Calculated properties

Q: What does diffusion Monte Carlo on cohesion (with LDA's fixed nodes, against r2SCAN) give for Na₂B₆Se₃ in No. 167?
A: The cohesive energy correction ΔE_coh from diffusion quantum Monte Carlo is -0.08 eV per atom.

Q: What does diffusion Monte Carlo on cohesion (with LDA's fixed nodes, against r2SCAN) give for MgB₂C₂ in No. 58?
A: The cohesive energy correction ΔE_coh from diffusion quantum Monte Carlo is -0.14 eV per atom.

Q: What does diffusion Monte Carlo on cohesion (with LDA's fixed nodes, against r2SCAN) give for Be₁₉N₁₂S in No. 194?
A: The cohesive energy correction ΔE_coh from diffusion quantum Monte Carlo is -0.25 eV per atom.

Q: What does diffusion Monte Carlo on cohesion (with LDA's fixed nodes, against r2SCAN) give for Al₄Si₄C₇ in No. 166?
A: The cohesive energy correction ΔE_coh from diffusion quantum Monte Carlo is 0.05 eV per atom.